formula, space group, system, functional, linear-response mean-field estimate of the Curie point [K]
VLu6Sb2, P-62m, transition: Curie, "r²SCAN linear response, mean field", 821
CaCrSiO5, C2/c, transition: Curie, "r²SCAN linear response, mean field", 657